Calculated properties

We ran GAM on the (0001) face of LuYO₃ (R3̄) (9.9 Å film) and found that its ionization energy is 3.62 eV.